DFT results

Crystal; Symmetry; Functional; Remark; Magnetic moment [μB/atom]
GaNb5Sn2; I4/mcm; r2SCAN; -; 0.00
FLuO3Se; P21/m; r2SCAN+rVV10; -; 0.00
Al3Er2Os; P63/mmc; r2SCAN; 4f moments left out; 0.00
BNZr4; Imma; r2SCAN; -; 0.00
O3SrZn2; Cmc21; r2SCAN; -; 0.00
TiW4; C2/m; r2SCAN; the magnetic order is undecided; 0.00
GaNbTi2; Cmcm; r2SCAN; -; 0.00
Ba2InTaO6; Fm-3m; r2SCAN; -; 0.00